First-principles data

Al3Se2S, freestanding sheet
functional: GGA-PBE
remark: doubtful
directionally averaged hole effective mass (harmonic mean): 2.973 m_0

Na2Pb2Cl3I3 in P-4m2, pressurized to 2 GPa
functional: GGA-PBE
directionally averaged hole effective mass (harmonic mean): 0.524 m_0

1T-HfS2 in P-3m1
functional: rev-vdW-DF2
directionally averaged hole effective mass (harmonic mean): 0.716 m_0

brookite TiO2, +0.5% equibiaxial strain in (001)
functional: GFN1-xTB (tight binding)
directionally averaged hole effective mass (harmonic mean): 2.770 m_0
strain-induced change in total energy: 0.447 meV/atom
mean biaxial stress (tension positive): 1.377 GPa
expt.: unstrained TiO2 (anatase, I41/amd): hole mass 0.8 m_e

KLaHf2O6 in Amm2
functional: GGA-PBEsol
directionally averaged hole effective mass (harmonic mean): 1.332 m_0

W3MoSe8 in Imm2, -0.5% equibiaxial strain in (001)
functional: r2SCAN+rVV10
directionally averaged hole effective mass (harmonic mean): 0.795 m_0

Y2Si2O7 in P21/m, -1% uniaxial strain along [100]
functional: GGA-PBE
remark: doubtful
directionally averaged hole effective mass (harmonic mean): 4.362 m_0

MgZnGe2O6 in R3, uniaxial strain ∥ [11-20]: +1.2%
functional: GGA-PBEsol
directionally averaged hole effective mass (harmonic mean): 2.191 m_0
strain-induced change in total energy: 1.103 meV/atom
tension-positive uniaxial stress: 3.251 GPa

Pb3VPO8 in R3m
functional: vdW-DF-cx
directionally averaged hole effective mass (harmonic mean): 1.797 m_0

NaIO2F2 in Cmcm
functional: vdW-DF2
remark: doubtful
directionally averaged hole effective mass (harmonic mean): 2.734 m_0

Ba2TiSnO6 in Amm2, uniaxial strain ∥ [100]: +2.4%
functional: WC
directionally averaged hole effective mass (harmonic mean): 1.084 m_0

LaScNb2O8 in I-4, uniaxial strain ∥ [001]: -1.5%
functional: GGA-PBEsol
directionally averaged hole effective mass (harmonic mean): 1.692 m_0
strain-induced change in total energy: 1.408 meV/atom
tension-positive uniaxial stress: -2.323 GPa

InGa5N6 in R3
functional: GGA-PBEsol
directionally averaged hole effective mass (harmonic mean): 0.387 m_0

Ge3Si3N8 in R3, +1% biaxial strain in the (0001) plane, other dimensions held
functional: GGA-PBE
remark: doubtful
directionally averaged hole effective mass (harmonic mean): 1.447 m_0
strain-induced change in total energy: 3.482 meV/atom

AgAuO in Cmme
functional: GGA-PBEsol
directionally averaged hole effective mass (harmonic mean): 0.264 m_0
maximum zone-centre phonon frequency ω_max of the modelled cell: 599.3 1/cm

YScInN3 in I4mm, +1% equibiaxial strain in (100)
functional: r²SCAN
directionally averaged hole effective mass (harmonic mean): 0.404 m_0
strain-induced change in total energy: 3.070 meV/atom
mean biaxial stress (tension positive): 3.723 GPa

zincblende CdS in F-43m, pressurized to 2 GPa
functional: GGA-PBEsol
directionally averaged hole effective mass (harmonic mean): 0.270 m_0
expt.: CdS (wurtzite, zincblende) at ambient pressure: hole mass 0.8 m_e (300 K)

Al3PN2 in Cmc21, uniaxial strain ∥ [001]: -4.5%
functional: DFT-LDA
remark: doubtful
directionally averaged hole effective mass (harmonic mean): 0.911 m_0

MgCd5Se3Te3 in P3m1, uniaxially strained by +1% along [0001], zero transverse strain
functional: GGA-PBEsol
remark: doubtful: the gap is so narrow that the bands may be inverted
directionally averaged hole effective mass (harmonic mean): 0.167 m_0

WMoO6 in P4cc, -1% biaxial strain in the (110) plane
functional: GGA-PBEsol
remark: doubtful
directionally averaged hole effective mass (harmonic mean): 1.792 m_0

K2VNbO6 in Fm-3m
functional: rSCAN
remark: doubtful
directionally averaged hole effective mass (harmonic mean): 1.481 m_0

YNbO4 in P-4m2
functional: GGA-PBEsol
directionally averaged hole effective mass (harmonic mean): 1.439 m_0

AlBN2 in P-4m2, (001)-plane biaxial strain: -3.6%, cell clamped out of plane
functional: LDA (VWN)
remark: doubtful
directionally averaged hole effective mass (harmonic mean): 0.860 m_0

B6N5Sb in R32
functional: GFN1-xTB (tight binding)
remark: doubtful: it relaxed to a cell whose proportions differ from the given one's by over 8%
directionally averaged hole effective mass (harmonic mean): 0.664 m_0
polycrystalline shear modulus in the Voigt-Reuss-Hill approximation: 77.91 GPa
polycrystalline Young's modulus (Hill): 196.3 GPa
elastic constant C11: 718.6 GPa
elastic constant C12: 267.0 GPa

Sn3SiC4 in P-43m, (001)-plane biaxial strain: +1.6%, cell clamped out of plane
functional: DFT-LDA
directionally averaged hole effective mass (harmonic mean): 0.500 m_0
strain-induced change in total energy: 8.036 meV/atom
mean biaxial stress (tension positive): 5.548 GPa

MgGeSn4O6 in P4mm, pressurized to 4.5 GPa
functional: rev-vdW-DF2
remark: doubtful: the gap is so narrow that the bands may be inverted
directionally averaged hole effective mass (harmonic mean): 1.197 m_0

ScInAl2N4 in Pm
functional: GGA-PBE
remark: doubtful
directionally averaged hole effective mass (harmonic mean): 2.363 m_0

TiSi2O6 in C222
functional: GGA-PBE
directionally averaged hole effective mass (harmonic mean): 2.061 m_0

In8TeSeS6 in Cm, -1% equibiaxial strain in (010)
functional: r²SCAN
directionally averaged hole effective mass (harmonic mean): 0.820 m_0

Pb2ZrSnO6 in Pmm2
functional: GGA-PBEsol
directionally averaged hole effective mass (harmonic mean): 0.679 m_0

CuAlTi2O6 in R3, -0.75% biaxial strain in the (0001) plane
functional: GGA-PBEsol
remark: doubtful: two programs disagree under PBEsol
directionally averaged hole effective mass (harmonic mean): 3.994 m_0

GaAl4P5 in Imm2, uniaxially strained by +1% along [010], zero transverse strain
functional: PBE+D3(BJ)
directionally averaged hole effective mass (harmonic mean): 0.321 m_0